compound	symmetry	method	remark	maximum local moment m_max [μB]	μ0M [T]	FM stabilisation energy against the most favourable competing order [meV per magnetic atom]
ZnIrF7	#2	DFT (r2SCAN)	the magnetic order is undecided	0.85	0.00	-1